{"formula": "half-Heusler IrTiSb", "case": "electrons in the conduction band", "xc": "HSE06 with spin–orbit coupling", "Seebeck coefficient at 600 K and a carrier concentration of 1e+18 cm⁻³ [μV K⁻¹]": -749, "Seebeck coefficient at 600 K and a carrier concentration of 1e+19 cm⁻³ [μV K⁻¹]": -551, "Seebeck coefficient at 600 K and a carrier concentration of 1e+20 cm⁻³ [μV K⁻¹]": -355, "Seebeck coefficient at 600 K and a carrier concentration of 1e+21 cm⁻³ [μV K⁻¹]": -173}
{"formula": "Sb8Te9", "sg": "R-3m, no. 166", "case": "electrons in the conduction band", "xc": "r2SCAN with spin–orbit coupling", "remark": "The undoped crystal's own electrons and holes change the coefficient by 10 μV/K or more up to 10¹⁹ per cm³ at 300 K, up to 10²⁰ at 600 K and up to 10²⁰ at 900 K, and the second set's often at heavier doping and lower temperature too. Those values, of which some even have their sign reversed, hang on the overlap, and on giving electrons and holes the same relaxation time. r2SCAN can close a real gap. HSE06 gives these bands no gap", "Seebeck coefficient at 600 K and a carrier concentration of 1e+19 cm⁻³ [μV K⁻¹]": 6}
{"formula": "51R-SiC", "sg": "R3m, no. 160", "case": "p-type carriers", "xc": "HSE06 with spin–orbit coupling", "Seebeck coefficient at 600 K and a carrier concentration of 1e+18 cm⁻³ [μV K⁻¹]": 687, "Seebeck coefficient at 600 K and a carrier concentration of 1e+19 cm⁻³ [μV K⁻¹]": 488, "Seebeck coefficient at 600 K and a carrier concentration of 1e+20 cm⁻³ [μV K⁻¹]": 292, "Seebeck coefficient at 600 K and a carrier concentration of 1e+21 cm⁻³ [μV K⁻¹]": 118}
{"formula": "Lu2O4", "sg": "C2/m, no. 12", "case": "p-type carriers", "xc": "HSE06 with spin–orbit coupling", "Seebeck coefficient at 600 K and a carrier concentration of 1e+18 cm⁻³ [μV K⁻¹]": 749, "Seebeck coefficient at 600 K and a carrier concentration of 1e+19 cm⁻³ [μV K⁻¹]": 551, "Seebeck coefficient at 600 K and a carrier concentration of 1e+20 cm⁻³ [μV K⁻¹]": 355, "Seebeck coefficient at 600 K and a carrier concentration of 1e+21 cm⁻³ [μV K⁻¹]": 181}
{"formula": "NiTaTe5", "sg": "Cmcm, no. 63", "case": "electrons in the conduction band", "xc": "r2SCAN with spin–orbit coupling", "remark": "The undoped crystal's own electrons and holes change the coefficient by 10 μV/K or more up to 10²⁰ per cm³ at 300 K, up to 10²⁰ at 600 K and up to 10²¹ at 900 K, and the second set's often at heavier doping and lower temperature too. Those values hang on the overlap, and on giving electrons and holes the same relaxation time. r2SCAN can close a real gap. HSE06 gives these bands no gap", "Seebeck coefficient at 600 K and a carrier concentration of 1e+18 cm⁻³ [μV K⁻¹]": -4, "Seebeck coefficient at 600 K and a carrier concentration of 1e+19 cm⁻³ [μV K⁻¹]": -4, "Seebeck coefficient at 600 K and a carrier concentration of 1e+20 cm⁻³ [μV K⁻¹]": -3}
{"formula": "HgAgSbSe2", "sg": "P2_1/m, no. 11", "case": "p-type carriers", "xc": "r2SCAN with spin–orbit coupling", "remark": "The undoped crystal's own electrons and holes change the coefficient by 10 μV/K or more up to 10¹⁸ per cm³ at 300 K, up to 10¹⁹ at 600 K and up to 10²⁰ at 900 K, and the second set's often at heavier doping and lower temperature too. Those values, of which some even have their sign reversed, hang on the gap, and on giving electrons and holes the same relaxation time. r2SCAN usually makes a gap too narrow. HSE06 gives these bands a gap of 0.33 eV", "Seebeck coefficient at 600 K and a carrier concentration of 1e+18 cm⁻³ [μV K⁻¹]": -49}
{"formula": "Sr5Ta4O15", "sg": "P-3c1", "case": "electrons", "xc": "HSE06 with spin–orbit coupling", "Seebeck coefficient at 600 K and a carrier concentration of 1e+18 cm⁻³ [μV K⁻¹]": -641, "Seebeck coefficient at 600 K and a carrier concentration of 1e+19 cm⁻³ [μV K⁻¹]": -443, "Seebeck coefficient at 600 K and a carrier concentration of 1e+20 cm⁻³ [μV K⁻¹]": -254, "Seebeck coefficient at 600 K and a carrier concentration of 1e+21 cm⁻³ [μV K⁻¹]": -130}
{"formula": "CuAgS", "sg": "Pnma, no. 62", "case": "p-type carriers", "xc": "r2SCAN with spin–orbit coupling", "remark": "The undoped crystal's own electrons and holes change the coefficient by 10 μV/K or more up to 10¹⁸ per cm³ at 600 K and up to 10¹⁹ at 900 K, and the second set's often at heavier doping and lower temperature too. Those values, of which some even have their sign reversed, hang on the gap, and on giving electrons and holes the same relaxation time. r2SCAN usually makes a gap too narrow", "Seebeck coefficient at 600 K and a carrier concentration of 1e+18 cm⁻³ [μV K⁻¹]": 561}
{"formula": "RuSbAs", "sg": "Pmn21", "case": "holes", "xc": "HSE06 with spin–orbit coupling", "Seebeck coefficient at 600 K and a carrier concentration of 1e+18 cm⁻³ [μV K⁻¹]": 672, "Seebeck coefficient at 600 K and a carrier concentration of 1e+19 cm⁻³ [μV K⁻¹]": 483, "Seebeck coefficient at 600 K and a carrier concentration of 1e+20 cm⁻³ [μV K⁻¹]": 296, "Seebeck coefficient at 600 K and a carrier concentration of 1e+21 cm⁻³ [μV K⁻¹]": 140}
{"formula": "MoNiP2", "sg": "P63/mmc", "case": "electrons", "xc": "HSE06 with spin–orbit coupling", "Seebeck coefficient at 600 K and a carrier concentration of 1e+20 cm⁻³ [μV K⁻¹]": -2, "Seebeck coefficient at 600 K and a carrier concentration of 1e+21 cm⁻³ [μV K⁻¹]": -6}
{"formula": "CuZrSiAs", "sg": "P4/nmm, no. 129", "case": "p-type carriers", "xc": "r2SCAN with spin–orbit coupling", "remark": "The undoped crystal's own electrons and holes change the coefficient by 10 μV/K or more up to 10²¹ per cm³ at 300 K, up to 10²¹ at 600 K and up to 10²¹ at 900 K, and the second set's often at heavier doping and lower temperature too. Those values, of which some even have their sign reversed, hang on the overlap, and on giving electrons and holes the same relaxation time. r2SCAN can close a real gap. HSE06 gives these bands no gap", "Seebeck coefficient at 600 K and a carrier concentration of 1e+19 cm⁻³ [μV K⁻¹]": -13}
{"formula": "Ti3Pt4Sb4", "sg": "I-42m", "case": "electrons", "xc": "HSE06 with spin–orbit coupling", "Seebeck coefficient at 600 K and a carrier concentration of 1e+18 cm⁻³ [μV K⁻¹]": -694, "Seebeck coefficient at 600 K and a carrier concentration of 1e+19 cm⁻³ [μV K⁻¹]": -496, "Seebeck coefficient at 600 K and a carrier concentration of 1e+20 cm⁻³ [μV K⁻¹]": -305, "Seebeck coefficient at 600 K and a carrier concentration of 1e+21 cm⁻³ [μV K⁻¹]": -147}
{"formula": "SrO2", "sg": "I4/mmm", "case": "electrons", "xc": "HSE06 with spin–orbit coupling", "Seebeck coefficient at 600 K and a carrier concentration of 1e+18 cm⁻³ [μV K⁻¹]": -535, "Seebeck coefficient at 600 K and a carrier concentration of 1e+19 cm⁻³ [μV K⁻¹]": -338, "Seebeck coefficient at 600 K and a carrier concentration of 1e+20 cm⁻³ [μV K⁻¹]": -156, "Seebeck coefficient at 600 K and a carrier concentration of 1e+21 cm⁻³ [μV K⁻¹]": -52}
{"formula": "Bi2TeI", "sg": "R-3m", "case": "holes", "xc": "r2SCAN with spin–orbit coupling", "remark": "The undoped crystal's own electrons and holes change the coefficient by 10 μV/K or more up to 10²⁰ per cm³ at 300 K, up to 10²⁰ at 600 K and up to 10²¹ at 900 K, and the second set's often at heavier doping and lower temperature too. Those values, of which some even have their sign reversed, hang on the overlap, and on giving electrons and holes the same relaxation time. r2SCAN can close a real gap. HSE06 gives these bands no gap", "Seebeck coefficient at 600 K and a carrier concentration of 1e+18 cm⁻³ [μV K⁻¹]": -5}
{"formula": "NaBC6H3F5", "sg": "P2_1, no. 4", "case": "electrons in the conduction band", "xc": "r2SCAN with spin–orbit coupling", "Seebeck coefficient at 600 K and a carrier concentration of 1e+21 cm⁻³ [μV K⁻¹]": -25}
{"formula": "AuSb2S2", "sg": "P21/m", "case": "holes", "xc": "r2SCAN with spin–orbit coupling", "remark": "The undoped crystal's own electrons and holes change the coefficient by 10 μV/K or more up to 10²¹ per cm³ at 300 K, up to 10²¹ at 600 K and up to 10²¹ at 900 K, and the second set's often at heavier doping and lower temperature too. Those values hang on the overlap, and on giving electrons and holes the same relaxation time. r2SCAN can close a real gap. HSE06 gives these bands no gap", "Seebeck coefficient at 600 K and a carrier concentration of 1e+18 cm⁻³ [μV K⁻¹]": 4, "Seebeck coefficient at 600 K and a carrier concentration of 1e+19 cm⁻³ [μV K⁻¹]": 4, "Seebeck coefficient at 600 K and a carrier concentration of 1e+20 cm⁻³ [μV K⁻¹]": 4}
{"formula": "AgCu2SbSe4", "sg": "I-42m", "case": "electrons", "xc": "HSE06 with spin–orbit coupling", "Seebeck coefficient at 600 K and a carrier concentration of 1e+18 cm⁻³ [μV K⁻¹]": -227, "Seebeck coefficient at 600 K and a carrier concentration of 1e+19 cm⁻³ [μV K⁻¹]": -164, "Seebeck coefficient at 600 K and a carrier concentration of 1e+20 cm⁻³ [μV K⁻¹]": -116}
{"formula": "HgCuAgSiS4", "sg": "I-4, no. 82", "case": "p-type carriers", "xc": "HSE06 with spin–orbit coupling", "Seebeck coefficient at 600 K and a carrier concentration of 1e+18 cm⁻³ [μV K⁻¹]": 764, "Seebeck coefficient at 600 K and a carrier concentration of 1e+19 cm⁻³ [μV K⁻¹]": 566, "Seebeck coefficient at 600 K and a carrier concentration of 1e+20 cm⁻³ [μV K⁻¹]": 370, "Seebeck coefficient at 600 K and a carrier concentration of 1e+21 cm⁻³ [μV K⁻¹]": 187}
{"formula": "AlBiBa2O6", "sg": "Fm-3m, no. 225", "case": "p-type carriers", "xc": "HSE06 with spin–orbit coupling", "Seebeck coefficient at 600 K and a carrier concentration of 1e+18 cm⁻³ [μV K⁻¹]": 799, "Seebeck coefficient at 600 K and a carrier concentration of 1e+19 cm⁻³ [μV K⁻¹]": 601, "Seebeck coefficient at 600 K and a carrier concentration of 1e+20 cm⁻³ [μV K⁻¹]": 403, "Seebeck coefficient at 600 K and a carrier concentration of 1e+21 cm⁻³ [μV K⁻¹]": 208}
{"formula": "antiperovskite AlSm3C", "case": "electrons in the conduction band", "xc": "HSE06", "Seebeck coefficient at 600 K and a carrier concentration of 1e+18 cm⁻³ [μV K⁻¹]": 20, "Seebeck coefficient at 600 K and a carrier concentration of 1e+19 cm⁻³ [μV K⁻¹]": 18, "Seebeck coefficient at 600 K and a carrier concentration of 1e+20 cm⁻³ [μV K⁻¹]": -3, "Seebeck coefficient at 600 K and a carrier concentration of 1e+21 cm⁻³ [μV K⁻¹]": -71}
{"formula": "BaLiGe2", "sg": "Pnma, no. 62", "case": "p-type carriers", "xc": "HSE06 with spin–orbit coupling", "Seebeck coefficient at 600 K and a carrier concentration of 1e+18 cm⁻³ [μV K⁻¹]": 2, "Seebeck coefficient at 600 K and a carrier concentration of 1e+19 cm⁻³ [μV K⁻¹]": 2, "Seebeck coefficient at 600 K and a carrier concentration of 1e+20 cm⁻³ [μV K⁻¹]": 2}
{"formula": "CaLiN", "sg": "Pnma, no. 62", "case": "p-type carriers", "xc": "HSE06 with spin–orbit coupling", "Seebeck coefficient at 600 K and a carrier concentration of 1e+18 cm⁻³ [μV K⁻¹]": 806, "Seebeck coefficient at 600 K and a carrier concentration of 1e+19 cm⁻³ [μV K⁻¹]": 608, "Seebeck coefficient at 600 K and a carrier concentration of 1e+20 cm⁻³ [μV K⁻¹]": 412, "Seebeck coefficient at 600 K and a carrier concentration of 1e+21 cm⁻³ [μV K⁻¹]": 230}
{"formula": "AuBaSe3", "sg": "P2_1/m, no. 11", "case": "p-type carriers", "xc": "HSE06 with spin–orbit coupling", "Seebeck coefficient at 600 K and a carrier concentration of 1e+18 cm⁻³ [μV K⁻¹]": 0}
{"formula": "α-MoGe2", "case": "electrons in the conduction band", "xc": "r2SCAN with spin–orbit coupling", "remark": "The undoped crystal's own electrons and holes change the coefficient by 10 μV/K or more up to 10²⁰ per cm³ at 300 K, up to 10²⁰ at 600 K and up to 10²¹ at 900 K, and the second set's often at heavier doping and lower temperature too. Those values, of which some even have their sign reversed, hang on the overlap, and on giving electrons and holes the same relaxation time", "Seebeck coefficient at 600 K and a carrier concentration of 1e+19 cm⁻³ [μV K⁻¹]": 1, "Seebeck coefficient at 600 K and a carrier concentration of 1e+20 cm⁻³ [μV K⁻¹]": -4}
{"formula": "MgBi2Ba3O9", "sg": "P-3m1, no. 164", "case": "p-type carriers", "xc": "HSE06 with spin–orbit coupling", "Seebeck coefficient at 600 K and a carrier concentration of 1e+18 cm⁻³ [μV K⁻¹]": 727, "Seebeck coefficient at 600 K and a carrier concentration of 1e+19 cm⁻³ [μV K⁻¹]": 626, "Seebeck coefficient at 600 K and a carrier concentration of 1e+20 cm⁻³ [μV K⁻¹]": 429, "Seebeck coefficient at 600 K and a carrier concentration of 1e+21 cm⁻³ [μV K⁻¹]": 236}
{"formula": "Al12SrO19", "sg": "P6_3/mmc, no. 194", "case": "p-type carriers", "xc": "HSE06 with spin–orbit coupling", "Seebeck coefficient at 600 K and a carrier concentration of 1e+18 cm⁻³ [μV K⁻¹]": 624, "Seebeck coefficient at 600 K and a carrier concentration of 1e+19 cm⁻³ [μV K⁻¹]": 426, "Seebeck coefficient at 600 K and a carrier concentration of 1e+20 cm⁻³ [μV K⁻¹]": 228, "Seebeck coefficient at 600 K and a carrier concentration of 1e+21 cm⁻³ [μV K⁻¹]": 48}
{"formula": "MgP4O11", "sg": "P21/c", "case": "electrons", "xc": "r2SCAN with spin–orbit coupling", "Seebeck coefficient at 600 K and a carrier concentration of 1e+18 cm⁻³ [μV K⁻¹]": -510, "Seebeck coefficient at 600 K and a carrier concentration of 1e+19 cm⁻³ [μV K⁻¹]": -314, "Seebeck coefficient at 600 K and a carrier concentration of 1e+20 cm⁻³ [μV K⁻¹]": -135}
{"formula": "ZrSiTe", "sg": "P4/nmm", "case": "holes", "xc": "r2SCAN with spin–orbit coupling", "remark": "The undoped crystal's own electrons and holes change the coefficient by 10 μV/K or more up to 10²¹ per cm³ at 300 K, up to 10²¹ at 600 K and up to 10²¹ at 900 K, and the second set's often at heavier doping and lower temperature too. Those values, of which some even have their sign reversed, hang on the overlap, and on giving electrons and holes the same relaxation time. r2SCAN can close a real gap. HSE06 gives these bands no gap", "Seebeck coefficient at 600 K and a carrier concentration of 1e+18 cm⁻³ [μV K⁻¹]": -8, "Seebeck coefficient at 600 K and a carrier concentration of 1e+19 cm⁻³ [μV K⁻¹]": -8, "Seebeck coefficient at 600 K and a carrier concentration of 1e+21 cm⁻³ [μV K⁻¹]": -8}
{"formula": "CaS2O7", "sg": "P-1, no. 2", "case": "electrons in the conduction band", "xc": "r2SCAN with spin–orbit coupling", "Seebeck coefficient at 600 K and a carrier concentration of 1e+21 cm⁻³ [μV K⁻¹]": -35}
{"formula": "ordered Bi2Te2.5S0.5", "sg": "Cm, no. 8", "case": "electrons in the conduction band", "xc": "HSE06 with spin–orbit coupling", "Seebeck coefficient at 600 K and a carrier concentration of 1e+18 cm⁻³ [μV K⁻¹]": -19}
{"formula": "BeS", "sg": "P6_3mc, no. 186", "case": "electrons in the conduction band", "xc": "HSE06 with spin–orbit coupling", "Seebeck coefficient at 600 K and a carrier concentration of 1e+18 cm⁻³ [μV K⁻¹]": -564, "Seebeck coefficient at 600 K and a carrier concentration of 1e+19 cm⁻³ [μV K⁻¹]": -367, "Seebeck coefficient at 600 K and a carrier concentration of 1e+20 cm⁻³ [μV K⁻¹]": -174, "Seebeck coefficient at 600 K and a carrier concentration of 1e+21 cm⁻³ [μV K⁻¹]": -51}
{"formula": "ordered GeTe0.5Se0.5", "sg": "R-3m, no. 166", "case": "electrons in the conduction band", "xc": "HSE06 with spin–orbit coupling", "Seebeck coefficient at 600 K and a carrier concentration of 1e+18 cm⁻³ [μV K⁻¹]": -520, "Seebeck coefficient at 600 K and a carrier concentration of 1e+19 cm⁻³ [μV K⁻¹]": -433, "Seebeck coefficient at 600 K and a carrier concentration of 1e+20 cm⁻³ [μV K⁻¹]": -270, "Seebeck coefficient at 600 K and a carrier concentration of 1e+21 cm⁻³ [μV K⁻¹]": -148}